First-principles data

Crystal; Symmetry; System; Theory; Remark; Substitution energy E_sub [eV]
TaWSe4; P-6m2; Sc substituting for Ta, 1 in 4; optB88-vdW; -; -1.0
GaIn5P3As3; No. 156; Ge incorporated on the In sublattice (site 4 of 5), substituted fraction x = 1/20; DFT-LDA; -; 1.0
Ir3Ge7-type Mo3Sb7; -; As incorporated on the Sb sublattice (7-fold site), substituted fraction x = 1/28; DFT (PBE); -; -0.1
Ge4Si; I-4m2; Mn substituting for Si, 1 in 6; r2SCAN+rVV10; doubtful: it includes the strain energy of another functional's geometry; 1.4